Ca2ZnSi2O7 (P-421m); r2SCAN meta-GGA (remark: without LO-TO splitting); highest zone-center phonon 1026 cm⁻¹
monoclinic zirconium titanium nickel arsenide ZrTi2Ni4As4 (Pm, monoclinic), p-type carriers; r2SCAN+SOC (remark: The undoped crystal's own electrons and holes change the coefficient by 10 μV/K or more up to 10²¹ per cm³ at 300 K, up to 10²¹ at 600 K and up to 10²¹ at 900 K, and the second set's often at heavier doping and lower temperature too. Those values, of which some even have their sign reversed, hang on the overlap, and on giving electrons and holes the same relaxation time. r2SCAN can close a real gap. HSE06 gives these bands no gap); Seebeck coefficient at 300 K (doping 1e+18 per cm³) -2 μV/K; Seebeck coefficient at 300 K (doping 1e+19 per cm³) -1 μV/K; Seebeck coefficient at 300 K (doping 1e+20 per cm³) 4 μV/K; Seebeck coefficient at 300 K (doping 1e+21 per cm³) 27 μV/K
GaSiAsS (P3m1), at 600 K; r2SCAN+rVV10; lattice thermal conductivity 14 W/(m K); isotopically pure lattice thermal conductivity 14 W/(m K); lattice thermal conductivity in 100 nm grains 7.9 W/(m K); lattice thermal diffusivity 7.7 mm²/s; isochoric heat capacity 1.79 MJ/(m³ K); heat capacity weighted anharmonic linewidth percent of frequency 1.4
monoclinic TlBS3 (P2_1/c, monoclinic), 300 K; r2SCAN meta-GGA; lattice thermal conductivity (a) 0.35 W/(m K); lattice thermal conductivity (b) 0.20 W/(m K); lattice thermal conductivity (c) 1.2 W/(m K)
monoclinic GeTa2O6 (Cc, monoclinic); r2SCAN meta-GGA; hole Frohlich coupling 3.68; hole polaron binding 302 meV; mean longitudinal polar phonon 78 meV
MnPt (P4/mmm); r2SCAN meta-GGA; highest mode slope 3.0 cm-1/GPa; highest mode Gruneisen parameter 2.45; least Gruneisen parameter of modes from 50 cm-1 2.11; bulk modulus 180 GPa
anti-CdI2-type dititanium oxide; r2SCAN meta-GGA; thermal pressure at 300 K (a) 4.3 MPa/K; thermal pressure at 300 K (b) 4.3 MPa/K; thermal pressure at 300 K (c) 4.8 MPa/K
PtSnSe (Pca21), at 300 K; r2SCAN meta-GGA; lattice thermal conductivity within one 100 nm grain (a) 4.9 W/(m K); lattice thermal conductivity within one 100 nm grain (b) 4.1 W/(m K); lattice thermal conductivity within one 100 nm grain (c) 5.5 W/(m K)
hexagonal lanthanum copper tin sulfide La3CuSnS7 (P6_3, hexagonal), 600 K; r2SCAN meta-GGA; lattice thermal conductivity (a) 0.97 W/(m K); lattice thermal conductivity (b) 0.97 W/(m K); lattice thermal conductivity (c) 1.1 W/(m K)
Cu2ZnSnTe3Se (Cm); HSE06+SOC; undoped Seebeck coefficient (300 K) -115 μV/K; undoped Seebeck coefficient (600 K) -86 μV/K; undoped Seebeck coefficient (900 K) -70 μV/K
monoclinic barium magnesium silicide Ba2Mg3Si4 (C2/m, monoclinic), electron transport; HSE06+SOC; Seebeck coefficient at 600 K (doping 1e+18 per cm³) -13 μV/K; Seebeck coefficient at 600 K (doping 1e+19 per cm³) -13 μV/K; Seebeck coefficient at 600 K (doping 1e+20 per cm³) -21 μV/K; Seebeck coefficient at 600 K (doping 1e+21 per cm³) -53 μV/K
monoclinic SnTe2Se6 (C2/m, monoclinic); r2SCAN and r2SCAN+rVV10; electronic permittivity 16.0; ionic permittivity 44.7; refractive index 4.00; birefringence 1.259; reflectance below the gap 0.360; electronic polarisability 49.0 Å³ per formula unit
rhombohedral yttrium indium selenide YIn3Se4 (R-3m, rhombohedral), 300 K; r2SCAN+rVV10; lattice thermal conductivity within one 100 nm grain (a) 0.92 W/(m K); lattice thermal conductivity within one 100 nm grain (b) 0.92 W/(m K); lattice thermal conductivity within one 100 nm grain (c) 0.47 W/(m K)
PrTeCl (P4/nmm), holes; r2SCAN+SOC (remark: The undoped crystal's own electrons and holes change the coefficient by 10 μV/K or more up to 10¹⁸ per cm³ at 600 K and up to 10¹⁹ at 900 K, and the second set's often at heavier doping and lower temperature too. Those values hang on the gap, and on giving electrons and holes the same relaxation time. r2SCAN usually makes a gap too narrow. In the DFT code and without spin-orbit coupling, HSE06 gives these bands a gap of 1.01 eV); highest power factor over relaxation time (with a coefficient of at least 100 microvolt per K, 300 K) 4.2 ×10¹⁰ W/(m K² s)
Ag2MgSnSe4 (I-4); r2SCAN+rVV10; rms displacement at 298 K (Ag, c) 0.211 Å; rms displacement at 298 K (Ag, perpendicular to c) 0.216 Å; rms displacement at 298 K (Mg, c) 0.146 Å; rms displacement at 298 K (Mg, perpendicular to c) 0.153 Å; rms displacement at 298 K (Sn, c) 0.125 Å; rms displacement at 298 K (Sn, perpendicular to c) 0.126 Å
PdTeI (P42/mmc); PBEsol+SOC; resistivity rise at 300 K 0.34 % per K; resistivity at 77 K 9.7 μΩ cm; resistivity of 8nm wire along best of three axes at 300 K 19 μΩ cm; current weighted mean free path at 300 K 5.0 nm; Drude lifetime at 300 K 7.5 fs; electronic thermal conductivity by Wiedemann Franz at 300 K 16 W/(m K)
bulk Janus 2H-molybdenum sulfide selenide; r2SCAN+rVV10 and r2SCAN (remark: signs depend on the cell's orientation); piezoelectric stress coefficient (e15) 0.05 C/m²; piezoelectric stress coefficient (e31) 0.03 C/m²; piezoelectric stress coefficient (e33) 0.27 C/m²
tetragonal BaRh2Sn2 intermetallic (I4/mmm, tetragonal); PBEsol+SOC; plasma energy 3.4 eV; root mean square Fermi speed 0.52 ×10⁶ m/s; states of both spins at Fermi level 0.38 per eV per atom; electron phonon coupling lambda 0.29; transport electron phonon coupling 0.28; phonon energy below which half of the transport coupling lies 8.2 meV
monoclinic indium tin sulfide In2Sn3S7 (P2_1/m, monoclinic); r2SCAN+SOC (remark: The undoped crystal's own electrons and holes change the coefficient by 10 μV/K or more up to 10¹⁸ per cm³ at 600 K and up to 10¹⁹ at 900 K, and the second set's often at heavier doping and lower temperature too. Those values hang on the gap, and on giving electrons and holes the same relaxation time. r2SCAN usually makes a gap too narrow. HSE06 gives these bands a gap of 1.02 eV); undoped Seebeck coefficient with scattering by density of states (600 K) 35 μV/K; undoped Seebeck coefficient with scattering by density of states (900 K) 82 μV/K
trigonal Ti6CN (P-31c, trigonal); r2SCAN meta-GGA; superconducting temperature at other mu star (0.10) 13 K; superconducting temperature at other mu star (0.16) 7.9 K
AgAlP2Se6 (C2), holes; r2SCAN+SOC; Seebeck coefficient at 600 K (doping 1e+18 per cm³) 609 μV/K; Seebeck coefficient at 600 K (doping 1e+19 per cm³) 414 μV/K; Seebeck coefficient at 600 K (doping 1e+20 per cm³) 238 μV/K; Seebeck coefficient at 600 K (doping 1e+21 per cm³) 118 μV/K
Ca3Ga4O9 (Cmm2), at 600 K; r2SCAN meta-GGA; median free path (heat carriers) 8.3 nm; median speed (heat carriers) 2.8 km/s; median lifetime (heat carriers) 2.5 ps
TlSrVO4 (P212121); r2SCAN meta-GGA; electronic permittivity 4.18; ionic permittivity 12.1; refractive index 2.05; birefringence 0.069; reflectance below the gap 0.118; electronic polarisability 13.7 Å³ per formula unit
tetragonal Bi2Cu2O2TeSe (P4mm, tetragonal), electron transport; r2SCAN+SOC (remark: The undoped crystal's own electrons and holes change the coefficient by 10 μV/K or more up to 10¹⁹ per cm³ at 300 K, up to 10²⁰ at 600 K and up to 10²⁰ at 900 K, and the second set's often at heavier doping and lower temperature too. Those values, of which some even have their sign reversed, hang on the gap, and on giving electrons and holes the same relaxation time. r2SCAN usually makes a gap too narrow. HSE06 gives these bands a gap of 0.25 eV); Seebeck coefficient at 300 K (doping 1e+18 per cm³) 14 μV/K; Seebeck coefficient at 300 K (doping 1e+19 per cm³) -24 μV/K; Seebeck coefficient at 300 K (doping 1e+20 per cm³) -59 μV/K; Seebeck coefficient at 300 K (doping 1e+21 per cm³) -38 μV/K